Relaxed structures from a DFT study of these cases:
- a layer of atomic N on the Mo(100) surface; 5.0 N atoms/nm²
- subsurface interstitial N under the Mo(100) surface
- inward diffusion of N at the Mo(100) surface
- outward diffusion of N at the Mo(100) surface
- the transition state for diffusion of N into the Mo(100) surface

They can include metastable forms, forms that only their symmetry keeps from distorting, and reference structures, such as a clean host or a free molecule. Many lattices were held, and may come from another functional. Learned potentials proposed many of the starting structures, and made any amorphous part.

A slab (56 Mo and 4 N atoms), relaxed in rev-vdW-DF2 with the first 16 atoms held:
60
Lattice="8.9059 0 0 0 8.9059 0 0 0 22.9" pbc="T T F"
Mo 2.227 0 5.5
Mo 6.679 0 5.5
Mo 0 2.227 5.5
Mo 4.453 2.227 5.5
Mo 2.227 4.453 5.5
Mo 6.679 4.453 5.5
Mo 0 6.679 5.5
Mo 4.453 6.679 5.5
Mo 0 0 7.074
Mo 4.453 0 7.074
Mo 2.227 2.227 7.074
Mo 6.679 2.227 7.074
Mo 0 4.453 7.074
Mo 4.453 4.453 7.074
Mo 2.227 6.679 7.074
Mo 6.679 6.679 7.074
Mo 2.229 0 8.617
Mo 6.676 0 8.617
Mo 0 2.223 8.617
Mo 4.453 2.229 8.617
Mo 2.223 4.453 8.617
Mo 6.682 4.453 8.617
Mo 0 6.682 8.617
Mo 4.453 6.676 8.617
Mo 0 0 10.205
Mo 4.453 0 10.205
Mo 2.227 2.227 10.239
Mo 6.679 2.227 10.239
Mo 0 4.453 10.205
Mo 4.453 4.453 10.205
Mo 2.227 6.679 10.239
Mo 6.68 6.68 10.239
Mo 2.216 0 11.773
Mo 6.69 0 11.773
Mo 0 2.237 11.773
Mo 4.453 2.216 11.773
Mo 2.237 4.453 11.773
Mo 6.669 4.453 11.773
Mo 0 6.669 11.773
Mo 4.453 6.69 11.773
Mo 4.452 0 13.267
Mo 8.905 0 13.267
Mo 0 4.453 13.267
Mo 4.452 4.453 13.267
Mo 2.226 2.226 13.435
Mo 6.679 2.227 13.435
Mo 2.226 6.68 13.435
Mo 6.679 6.679 13.435
Mo 2.334 0 14.938
Mo 6.575 0 14.938
Mo 0.003 2.12 14.938
Mo 4.456 2.331 14.937
Mo 2.122 4.453 14.938
Mo 6.786 4.452 14.938
Mo 4.457 6.574 14.938
Mo 0.003 6.784 14.937
N 4.451 0.001 15.335
N 8.897 0 15.334
N 4.447 4.452 15.334
N 8.904 4.453 15.334

A slab (56 Mo and 4 N atoms), relaxed in rev-vdW-DF2 with the first 16 atoms held:
60
Lattice="8.9059 0 0 0 8.9059 0 0 0 22.9" pbc="T T F"
Mo 2.227 0 5.5
Mo 6.679 0 5.5
Mo 0 2.227 5.5
Mo 4.453 2.227 5.5
Mo 2.227 4.453 5.5
Mo 6.679 4.453 5.5
Mo 0 6.679 5.5
Mo 4.453 6.679 5.5
Mo 0 0 7.074
Mo 4.453 0 7.074
Mo 2.227 2.227 7.074
Mo 6.679 2.227 7.074
Mo 0 4.453 7.074
Mo 4.453 4.453 7.074
Mo 2.227 6.679 7.074
Mo 6.679 6.679 7.074
Mo 2.231 0 8.629
Mo 6.674 0 8.615
Mo 0 2.225 8.615
Mo 4.453 2.221 8.615
Mo 2.229 4.455 8.615
Mo 6.678 4.453 8.615
Mo 0.002 6.681 8.615
Mo 4.453 6.683 8.629
Mo 2.23 2.223 10.229
Mo 6.674 2.221 10.217
Mo 0.006 4.458 10.186
Mo 4.449 4.456 10.205
Mo 6.676 6.682 10.229
Mo 0.003 8.903 10.205
Mo 4.449 8.902 10.239
Mo 2.231 6.684 10.259
Mo 6.646 0 11.748
Mo 4.453 2.193 11.749
Mo 2.239 4.459 11.75
Mo 0.006 6.692 11.749
Mo 2.254 0.007 11.805
Mo 8.905 2.221 11.761
Mo 6.674 4.452 11.76
Mo 4.46 6.707 11.804
Mo 4.453 4.421 13.244
Mo 0.022 4.476 13.22
Mo 8.874 8.905 13.245
Mo 2.228 2.243 13.409
Mo 6.666 2.214 13.38
Mo 6.695 6.681 13.409
Mo 4.453 0.001 13.475
Mo 2.22 6.673 13.472
Mo 6.837 0.04 14.843
Mo 4.492 2.384 14.844
Mo 1.925 0.158 14.931
Mo 8.849 2.336 14.915
Mo 2.177 4.417 14.915
Mo 6.788 4.395 14.915
Mo 4.612 6.378 14.931
Mo 8.869 6.629 14.914
N 3.45 7.903 15.034
N 0.047 4.499 15.314
N 8.821 0.152 15.381
N 4.602 4.368 15.38

A slab (56 Mo and 4 N atoms), relaxed in rev-vdW-DF2 with the first 16 atoms held:
60
Lattice="8.9059 0 0 0 8.9059 0 0 0 22.9" pbc="T T F"
Mo 2.227 0 5.5
Mo 6.679 0 5.5
Mo 0 2.227 5.5
Mo 4.453 2.227 5.5
Mo 2.227 4.453 5.5
Mo 6.679 4.453 5.5
Mo 0 6.679 5.5
Mo 4.453 6.679 5.5
Mo 0 0 7.074
Mo 4.453 0 7.074
Mo 2.227 2.227 7.074
Mo 6.679 2.227 7.074
Mo 0 4.453 7.074
Mo 4.453 4.453 7.074
Mo 2.227 6.679 7.074
Mo 6.679 6.679 7.074
Mo 2.224 0 8.627
Mo 6.676 0 8.586
Mo 0.002 2.225 8.62
Mo 4.45 2.224 8.617
Mo 2.228 4.453 8.626
Mo 6.678 4.453 8.624
Mo 0.003 6.681 8.62
Mo 4.45 6.682 8.617
Mo 0.018 0 10.212
Mo 4.431 0 10.222
Mo 2.228 2.225 10.238
Mo 6.682 2.239 10.231
Mo 0.005 4.453 10.206
Mo 4.45 4.453 10.22
Mo 2.227 6.681 10.238
Mo 6.682 6.666 10.231
Mo 6.668 0 11.59
Mo 2.233 0 11.818
Mo 0.002 2.208 11.784
Mo 4.455 2.191 11.777
Mo 2.236 4.453 11.776
Mo 6.673 4.453 11.788
Mo 0.002 6.697 11.785
Mo 4.455 6.715 11.778
Mo 8.897 4.453 13.24
Mo 8.867 0 13.347
Mo 4.474 4.453 13.261
Mo 2.233 2.216 13.422
Mo 2.233 6.69 13.422
Mo 4.522 0 13.452
Mo 6.662 2.203 13.5
Mo 6.661 6.702 13.499
N 6.585 0 13.645
Mo 2.247 0 14.904
Mo 4.392 2.417 14.903
Mo 2.215 4.453 14.911
Mo 4.394 6.488 14.903
Mo 0.048 2.307 14.966
Mo 6.743 4.453 14.956
Mo 0.047 6.597 14.966
N 0.037 4.452 15.321
N 4.472 4.453 15.39
Mo 7.256 8.901 15.436
N 0.324 0.001 15.504

A slab (56 Mo and 4 N atoms), relaxed in rev-vdW-DF2 with the first 16 atoms held:
60
Lattice="8.9059 0 0 0 8.9059 0 0 0 22.9" pbc="T T F"
Mo 2.227 0 5.5
Mo 6.679 0 5.5
Mo 0 2.227 5.5
Mo 4.453 2.227 5.5
Mo 2.227 4.453 5.5
Mo 6.679 4.453 5.5
Mo 0 6.679 5.5
Mo 4.453 6.679 5.5
Mo 0 0 7.074
Mo 4.453 0 7.074
Mo 2.227 2.227 7.074
Mo 6.679 2.227 7.074
Mo 0 4.453 7.074
Mo 4.453 4.453 7.074
Mo 2.227 6.679 7.074
Mo 6.679 6.679 7.074
Mo 6.676 0.005 8.614
Mo 0.006 2.225 8.637
Mo 4.454 2.223 8.621
Mo 2.219 4.447 8.64
Mo 6.679 4.453 8.618
Mo 4.448 6.673 8.616
Mo 8.903 6.685 8.613
Mo 2.234 8.901 8.618
Mo 0.006 0.024 10.197
Mo 2.244 2.211 10.223
Mo 6.694 2.227 10.224
Mo 4.431 4.45 10.21
Mo 8.892 4.471 10.204
Mo 2.228 6.662 10.225
Mo 6.662 6.694 10.217
Mo 4.463 8.896 10.212
Mo 8.885 6.72 11.741
Mo 6.663 0.018 11.77
Mo 4.496 2.173 11.766
Mo 0.037 2.259 11.804
Mo 2.221 4.4 11.827
Mo 6.618 4.47 11.756
Mo 4.434 6.696 11.769
Mo 2.27 8.877 11.764
Mo 0.003 0.008 13.249
Mo 4.444 4.454 13.286
Mo 8.703 4.695 13.283
Mo 6.671 2.27 13.42
Mo 2.201 6.679 13.413
Mo 6.64 6.717 13.432
Mo 2.546 1.947 13.504
N 1.111 3.245 13.461
Mo 4.538 8.817 13.452
Mo 0.019 2.1 14.828
Mo 6.765 0.067 14.856
Mo 4.575 2.46 14.927
Mo 1.961 4.531 14.887
Mo 4.41 6.487 14.886
Mo 2.141 8.79 14.892
Mo 6.757 4.556 14.999
Mo 8.839 6.828 14.978
N 8.889 0.064 15.391
N 4.606 4.481 15.416
N 8.826 4.772 15.4

A slab (56 Mo and 4 N atoms), relaxed in rev-vdW-DF2 with the first 16 atoms held:
60
Lattice="8.9059 0 0 0 8.9059 0 0 0 22.9" pbc="T T F"
Mo 2.227 0 5.5
Mo 6.679 0 5.5
Mo 0 2.227 5.5
Mo 4.453 2.227 5.5
Mo 2.227 4.453 5.5
Mo 6.679 4.453 5.5
Mo 0 6.679 5.5
Mo 4.453 6.679 5.5
Mo 0 0 7.074
Mo 4.453 0 7.074
Mo 2.227 2.227 7.074
Mo 6.679 2.227 7.074
Mo 0 4.453 7.074
Mo 4.453 4.453 7.074
Mo 2.227 6.679 7.074
Mo 6.679 6.679 7.074
Mo 2.232 0.004 8.619
Mo 6.673 0.004 8.619
Mo 0 2.222 8.627
Mo 4.453 2.225 8.632
Mo 2.227 4.449 8.619
Mo 6.679 4.449 8.619
Mo 0 6.684 8.576
Mo 4.453 6.682 8.625
Mo 0 0.031 10.216
Mo 4.453 0.003 10.236
Mo 2.232 2.223 10.247
Mo 6.673 2.223 10.247
Mo 0 4.425 10.194
Mo 4.453 4.449 10.221
Mo 2.248 6.683 10.224
Mo 6.658 6.683 10.224
Mo 0 6.682 11.544
Mo 2.259 0 11.788
Mo 6.647 0 11.788
Mo 0 2.219 11.833
Mo 4.453 2.185 11.795
Mo 2.242 4.451 11.772
Mo 6.663 4.45 11.772
Mo 4.453 6.716 11.806
Mo 0 4.504 13.317
Mo 4.453 4.459 13.272
Mo 0 8.861 13.345
Mo 2.211 2.239 13.443
Mo 6.694 2.239 13.443
Mo 2.219 6.661 13.466
Mo 6.687 6.662 13.464
Mo 4.453 8.902 13.465
N 0 6.621 13.55
Mo 2.159 0.033 14.871
Mo 6.749 0.031 14.87
Mo 4.451 2.4 14.857
Mo 4.451 6.498 14.885
Mo 8.904 2.221 15
Mo 2.162 4.417 14.993
Mo 6.742 4.417 14.993
N 0.001 4.353 15.395
N 4.455 4.445 15.39
Mo 8.905 6.947 15.406
N 0.002 0.114 15.495

A slab (56 Mo and 4 N atoms), relaxed in rev-vdW-DF2 with the first 16 atoms held:
60
Lattice="8.9059 0 0 0 8.9059 0 0 0 22.9" pbc="T T F"
Mo 2.227 0 5.5
Mo 6.679 0 5.5
Mo 0 2.227 5.5
Mo 4.453 2.227 5.5
Mo 2.227 4.453 5.5
Mo 6.679 4.453 5.5
Mo 0 6.679 5.5
Mo 4.453 6.679 5.5
Mo 0 0 7.074
Mo 4.453 0 7.074
Mo 2.227 2.227 7.074
Mo 6.679 2.227 7.074
Mo 0 4.453 7.074
Mo 4.453 4.453 7.074
Mo 2.227 6.679 7.074
Mo 6.679 6.679 7.074
Mo 2.232 0.003 8.621
Mo 6.674 0.003 8.621
Mo 0 2.228 8.627
Mo 4.453 2.224 8.63
Mo 2.228 4.448 8.619
Mo 6.678 4.448 8.619
Mo 0 6.681 8.575
Mo 4.453 6.683 8.626
Mo 0 0.025 10.206
Mo 4.453 0.004 10.231
Mo 2.232 2.224 10.245
Mo 6.674 2.224 10.245
Mo 0 4.426 10.202
Mo 4.453 4.449 10.219
Mo 2.247 6.68 10.224
Mo 6.659 6.68 10.225
Mo 0 6.69 11.553
Mo 0 2.209 11.828
Mo 4.453 2.185 11.796
Mo 2.222 4.449 11.777
Mo 6.684 4.449 11.776
Mo 4.453 6.715 11.818
Mo 2.272 8.902 11.786
Mo 6.634 8.902 11.786
Mo 4.453 4.449 13.25
Mo 8.905 4.505 13.332
Mo 0 8.852 13.311
Mo 2.212 2.228 13.437
Mo 6.694 2.228 13.437
Mo 2.202 6.701 13.478
Mo 6.704 6.701 13.477
Mo 4.453 8.89 13.463
N 8.904 6.679 13.579
Mo 4.453 2.31 14.847
Mo 2.078 0.028 14.903
Mo 6.827 0.03 14.903
Mo 4.452 6.519 14.88
Mo 0 2.249 14.987
Mo 2.282 4.418 14.961
Mo 6.624 4.417 14.961
N 0 0.137 15.424
N 4.452 4.416 15.365
Mo 0.005 6.282 15.436
N 0 4.276 15.459

A slab (56 Mo and 4 N atoms), relaxed in rev-vdW-DF2 with the first 16 atoms held:
60
Lattice="8.9059 0 0 0 8.9059 0 0 0 22.9" pbc="T T F"
Mo 2.227 0 5.5
Mo 6.679 0 5.5
Mo 0 2.227 5.5
Mo 4.453 2.227 5.5
Mo 2.227 4.453 5.5
Mo 6.679 4.453 5.5
Mo 0 6.679 5.5
Mo 4.453 6.679 5.5
Mo 0 0 7.074
Mo 4.453 0 7.074
Mo 2.227 2.227 7.074
Mo 6.679 2.227 7.074
Mo 0 4.453 7.074
Mo 4.453 4.453 7.074
Mo 2.227 6.679 7.074
Mo 6.679 6.679 7.074
Mo 2.207 0 8.617
Mo 6.698 0 8.617
Mo 0 2.227 8.634
Mo 4.453 2.246 8.617
Mo 2.226 4.453 8.634
Mo 6.68 4.453 8.634
Mo 0 6.679 8.634
Mo 4.453 6.66 8.617
Mo 4.453 0 10.017
Mo 0 0 10.244
Mo 0 4.453 10.219
Mo 4.453 4.453 10.244
Mo 2.228 2.225 10.255
Mo 6.678 2.225 10.255
Mo 2.228 6.681 10.255
Mo 6.678 6.681 10.255
Mo 2.301 0 11.842
Mo 6.605 0 11.842
Mo 0 2.21 11.798
Mo 4.453 2.152 11.842
Mo 2.244 4.453 11.798
Mo 6.662 4.453 11.798
Mo 0 6.697 11.798
Mo 4.453 6.754 11.842
N 4.453 0 12.021
Mo -0.001 0 13.285
Mo 0 4.453 13.271
Mo 4.453 4.454 13.285
Mo 2.213 2.24 13.499
Mo 6.692 2.24 13.5
Mo 2.213 6.667 13.499
Mo 6.692 6.667 13.499
Mo 4.453 0.001 13.997
Mo 2.035 0.001 14.951
Mo 6.871 0.001 14.952
Mo 0 2.27 14.969
Mo 4.453 2.42 14.952
Mo 2.182 4.454 14.969
Mo 6.725 4.454 14.969
Mo 4.453 6.488 14.952
Mo 0 6.637 14.969
N 0 0.001 15.412
N 0 4.454 15.351
N 4.452 4.454 15.412

A slab (56 Mo and 4 N atoms), relaxed in rev-vdW-DF2 with the first 16 atoms held:
60
Lattice="8.9059 0 0 0 8.9059 0 0 0 22.9" pbc="T T F"
Mo 2.227 0 5.5
Mo 6.679 0 5.5
Mo 0 2.227 5.5
Mo 4.453 2.227 5.5
Mo 2.227 4.453 5.5
Mo 6.679 4.453 5.5
Mo 0 6.679 5.5
Mo 4.453 6.679 5.5
Mo 0 0 7.074
Mo 4.453 0 7.074
Mo 2.227 2.227 7.074
Mo 6.679 2.227 7.074
Mo 0 4.453 7.074
Mo 4.453 4.453 7.074
Mo 2.227 6.679 7.074
Mo 6.679 6.679 7.074
Mo 2.22 -0.001 8.621
Mo 0.019 2.239 8.614
Mo 4.468 2.225 8.621
Mo 6.683 4.442 8.62
Mo 2.239 4.465 8.619
Mo -0.001 6.692 8.62
Mo 4.443 6.668 8.62
Mo 6.657 8.884 8.619
Mo 8.876 0.029 10.233
Mo 2.278 2.236 10.21
Mo 4.469 4.436 10.212
Mo 0.013 4.487 10.184
Mo 6.665 6.642 10.216
Mo 2.212 6.694 10.237
Mo 4.41 8.892 10.195
Mo 6.699 2.199 10.261
N 7.767 1.115 11.732
Mo 2.271 0.003 11.807
Mo 4.446 2.165 11.805
Mo 0.265 2.449 11.776
Mo 2.293 4.511 11.785
Mo 6.683 4.459 11.787
Mo 4.393 6.669 11.8
Mo 8.896 6.687 11.787
Mo 6.391 8.66 11.842
Mo 8.866 0.038 13.234
Mo 4.469 4.434 13.279
Mo 0.021 4.51 13.29
Mo 6.71 2.204 13.435
Mo 2.267 2.244 13.49
Mo 6.664 6.63 13.498
Mo 2.213 6.68 13.464
Mo 4.401 8.877 13.535
Mo 4.502 2.39 14.887
Mo 4.453 6.494 14.901
Mo 2.076 8.903 14.876
Mo 6.773 8.875 14.881
Mo 0.022 2.249 14.954
Mo 6.754 4.402 14.957
Mo 2.163 4.454 14.973
Mo 0.011 6.67 14.958
N 8.892 8.877 15.305
N 4.447 4.442 15.393
N 8.902 4.431 15.367

A slab (56 Mo and 4 N atoms), relaxed in rev-vdW-DF2 with the first 16 atoms held:
60
Lattice="8.9059 0 0 0 8.9059 0 0 0 22.9" pbc="T T F"
Mo 2.227 0 5.5
Mo 6.679 0 5.5
Mo 0 2.227 5.5
Mo 4.453 2.227 5.5
Mo 2.227 4.453 5.5
Mo 6.679 4.453 5.5
Mo 0 6.679 5.5
Mo 4.453 6.679 5.5
Mo 0 0 7.074
Mo 4.453 0 7.074
Mo 2.227 2.227 7.074
Mo 6.679 2.227 7.074
Mo 0 4.453 7.074
Mo 4.453 4.453 7.074
Mo 2.227 6.679 7.074
Mo 6.679 6.679 7.074
Mo 2.214 0.013 8.628
Mo 4.416 2.209 8.607
Mo 2.269 4.466 8.605
Mo 0.013 6.722 8.605
Mo 4.466 6.667 8.628
Mo 6.662 8.869 8.607
Mo 8.879 2.249 8.653
Mo 6.702 4.426 8.653
Mo 2.234 2.231 10.248
N 7.79 3.337 10.213
Mo 4.447 4.447 10.225
Mo 0.249 4.702 10.207
Mo 6.684 6.687 10.248
Mo 4.395 8.848 10.239
Mo 8.9 8.9 10.224
Mo 6.425 1.972 10.257
Mo 2.283 6.735 10.255
Mo 2.247 0.013 11.814
Mo 4.406 2.16 11.845
Mo 8.874 2.249 11.764
Mo 6.702 4.421 11.764
Mo 2.278 4.463 11.826
Mo 0.01 6.731 11.826
Mo 4.466 6.7 11.814
Mo 6.613 8.859 11.845
Mo 0.001 0.03 13.283
Mo 0.022 4.475 13.264
Mo 4.483 4.453 13.283
Mo 2.211 2.232 13.47
Mo 6.661 2.208 13.466
Mo 2.233 6.686 13.467
Mo 6.685 6.664 13.471
Mo 4.436 8.889 13.494
Mo 6.843 0.005 14.894
Mo 8.9 2.272 14.929
Mo 4.458 2.391 14.894
Mo 6.727 4.447 14.929
Mo 4.445 6.521 14.892
Mo 2.07 8.898 14.892
Mo 2.185 4.443 14.96
Mo 8.896 6.64 14.96
N 8.905 4.452 15.334
N 4.433 4.457 15.389
N 0.004 8.887 15.388

A slab (56 Mo and 4 N atoms), relaxed in rev-vdW-DF2 with the first 16 atoms held:
60
Lattice="8.9059 0 0 0 8.9059 0 0 0 22.9" pbc="T T F"
Mo 2.227 0 5.5
Mo 6.679 0 5.5
Mo 0 2.227 5.5
Mo 4.453 2.227 5.5
Mo 2.227 4.453 5.5
Mo 6.679 4.453 5.5
Mo 0 6.679 5.5
Mo 4.453 6.679 5.5
Mo 0 0 7.074
Mo 4.453 0 7.074
Mo 2.227 2.227 7.074
Mo 6.679 2.227 7.074
Mo 0 4.453 7.074
Mo 4.453 4.453 7.074
Mo 2.227 6.679 7.074
Mo 6.679 6.679 7.074
Mo 2.242 0 8.618
Mo 6.692 0.016 8.615
Mo 0.014 2.235 8.619
Mo 4.453 2.211 8.618
Mo 2.218 4.439 8.619
Mo 6.677 4.466 8.615
Mo 4.437 6.667 8.615
Mo 8.893 6.682 8.615
Mo 0.035 0.009 10.197
Mo 2.246 2.207 10.237
Mo 6.69 2.275 10.206
Mo 4.444 4.418 10.197
Mo 8.893 4.466 10.199
Mo 2.178 6.669 10.206
Mo 4.487 8.872 10.247
Mo 6.658 6.701 10.274
Mo 6.883 0.273 11.791
Mo 4.463 2.176 11.799
Mo 0.059 2.269 11.787
Mo 2.184 4.394 11.787
Mo 6.658 4.447 11.791
Mo 4.181 6.476 11.791
Mo 0.005 6.701 11.791
N 5.583 7.776 11.786
Mo 2.277 8.896 11.8
Mo 0.072 0.016 13.302
Mo 4.437 4.381 13.302
Mo 8.891 4.468 13.268
Mo 6.65 6.709 13.448
Mo 2.229 2.224 13.461
Mo 6.698 2.271 13.492
Mo 2.182 6.66 13.492
Mo 4.472 8.887 13.466
Mo 2.146 0.015 14.885
Mo 6.879 0.03 14.871
Mo 4.438 2.308 14.886
Mo 4.422 6.479 14.871
Mo 0.012 2.267 14.968
Mo 2.185 4.441 14.969
Mo 6.711 4.496 14.963
Mo 8.863 6.649 14.963
N 8.904 4.454 15.341
N 4.465 4.427 15.406
N 0.025 8.893 15.406

A slab (56 Mo and 4 N atoms), relaxed in rev-vdW-DF2 with the first 16 atoms held:
60
Lattice="8.9059 0 0 0 8.9059 0 0 0 22.9" pbc="T T F"
Mo 2.227 0 5.5
Mo 6.679 0 5.5
Mo 0 2.227 5.5
Mo 4.453 2.227 5.5
Mo 2.227 4.453 5.5
Mo 6.679 4.453 5.5
Mo 0 6.679 5.5
Mo 4.453 6.679 5.5
Mo 0 0 7.074
Mo 4.453 0 7.074
Mo 2.227 2.227 7.074
Mo 6.679 2.227 7.074
Mo 0 4.453 7.074
Mo 4.453 4.453 7.074
Mo 2.227 6.679 7.074
Mo 6.679 6.679 7.074
Mo 6.68 0.003 8.612
Mo 0.005 2.222 8.616
Mo 4.456 2.227 8.612
Mo 2.229 4.45 8.615
Mo 6.675 4.458 8.616
Mo 4.449 6.685 8.637
Mo 8.903 6.682 8.615
Mo 2.233 8.902 8.637
Mo 4.474 0.021 10.203
Mo 2.234 2.205 10.232
Mo 6.689 2.236 10.23
Mo 8.899 4.446 10.185
Mo 4.448 4.465 10.201
Mo 2.218 6.671 10.228
Mo 6.658 6.687 10.232
Mo 0.012 8.901 10.201
Mo 2.223 4.415 11.738
Mo 8.868 6.676 11.738
Mo 6.677 0.016 11.765
Mo 0.02 2.196 11.763
Mo 4.469 2.224 11.765
Mo 6.649 4.473 11.763
Mo 4.413 6.758 11.832
Mo 2.305 8.865 11.832
Mo 8.852 4.399 13.244
Mo 4.439 4.445 13.257
Mo 8.898 8.892 13.257
Mo 2.251 2.24 13.442
Mo 6.693 6.704 13.442
Mo 4.747 0.294 13.507
Mo 6.758 2.305 13.456
Mo 1.969 6.422 13.466
N 3.363 7.815 13.456
Mo 4.403 6.51 14.797
Mo 2.058 8.855 14.796
Mo 6.905 0.007 14.914
Mo 4.46 2.452 14.914
Mo 0.02 2.238 14.964
Mo 2.118 4.388 14.987
Mo 6.691 4.472 14.964
Mo 8.841 6.572 14.987
N 8.864 4.411 15.334
N 0.063 0.015 15.389
N 4.469 4.515 15.389
